underdense amorphous InGaZnO4 of density 5.24 g/cm³, O atom (neighbours Ga at 1.85 Å (which has 4 O), Zn at 1.98 Å (4 O), Zn at 2.00 Å (4 O), Zn at 2.29 Å (4 O); 2.15 Å from the defect) at an O vacancy (charge +2; the missing O was bonded to 1 Ga and 2 Zn; nearest metals Zn at 1.9 Å, Zn at 2.0 Å, Ga at 2.2 Å, Zn at 3.3 Å and Ga at 3.5 Å), broadening width 1 eV, energies corrected to reproduce the experimental peak in ZnO by r2SCAN with half a core hole (remark: not checked against measurements; a learned potential made the glass) → X-ray absorption cross-section σ at O K-edge peak 1 of 4 1.31 Mb, cross section at the 2nd of 4 maxima in the O K-edge NEXAFS 1.12 Mb, O K-edge absorption cross section at the 3rd of 4 peaks 0.63 Mb, photoabsorption cross-section σ at O K-edge peak 4 of 4 0.46 Mb